Task: estimate the r2SCAN meta-GGA result for a copper-for-carbon substitution in 4H-carborundum (4H polytype, Cu displaced from the quasi-cubic C site, q = +3).
Answer: displacement of Cu from the lattice site 0.53 Å